Simulation summary

MoOCl$_4$ on clean monoclinic ZrO$_2$(-111), coverage 0.75 per nm², intact
functional: r2SCAN+rVV10
remark: partly dissociated, with a bond stretched by over 18%
shortest Cl_ads–Zr_surf bond distance: 2.56 Å
shortest Mo_ads–O_surf bond distance: 1.83 Å
largest Δr(Mo–Cl) upon adsorption: 0.413 Å
largest Δr(Mo–O) upon adsorption: 0.013 Å